Calculated properties

KTl2InCl4 [Imm2] by an optimally tuned hybrid (PBE-based, with a spin-orbit correction) => calculated excess of the least direct gap over the band gap, by the optimally tuned hybrid 0.02 eV
Zn(OH)2 [Cmc21] by an optimally tuned hybrid (PBE-based, with a spin-orbit correction) => calculated excess of the least direct gap over the band gap, by the optimally tuned hybrid 0.04 eV
Cs2InAlO4 [I-4] by an optimally tuned hybrid (PBE-based, with a spin-orbit correction) => calculated excess of the least direct gap over the band gap, by the optimally tuned hybrid 0.00 eV
vacancy-ordered double perovskite Cs2HfBr6 by an optimally tuned hybrid (PBE-based, with a spin-orbit correction) => calculated excess of the least direct gap over the band gap, by the optimally tuned hybrid 0.00 eV
double perovskite Ba2ScTaO6 by an optimally tuned hybrid (PBE-based, with a spin-orbit correction) => calculated excess of the least direct gap over the band gap, by the optimally tuned hybrid 0.00 eV
TlTaF6 [R-3] by an optimally tuned hybrid (PBE-based, with a spin-orbit correction) => calculated excess of the least direct gap over the band gap, by the optimally tuned hybrid 0.00 eV
Ca3O2(OH)2 [R-3m] by an optimally tuned hybrid (PBE-based) => calculated excess of the least direct gap over the band gap, by the optimally tuned hybrid 0.00 eV, tuned share of exact exchange at short range 28.4 %, spread of the Wannier function that it's tuned on 1.21 Å²
Na2GeTeO6 [R3] by an optimally tuned hybrid (PBE-based, with a spin-orbit correction) => calculated excess of the least direct gap over the band gap, by the optimally tuned hybrid 0.13 eV
Ba2GaSbO6 [Fm-3m] by an optimally tuned hybrid (PBE-based, with a spin-orbit correction) => calculated excess of the least direct gap over the band gap, by the optimally tuned hybrid 0.00 eV
InHf2SbO8 [C2/m] by an optimally tuned hybrid (PBE-based, with a spin-orbit correction) => calculated excess of the least direct gap over the band gap, by the optimally tuned hybrid 0.00 eV
Cs3Hg2F7 [I4/mmm] by an optimally tuned hybrid (PBE-based, with a spin-orbit correction) => calculated excess of the least direct gap over the band gap, by the optimally tuned hybrid 1.66 eV
LiReO2F4 [P-421m] by an optimally tuned hybrid (PBE-based, with a spin-orbit correction) => calculated excess of the least direct gap over the band gap, by the optimally tuned hybrid 0.01 eV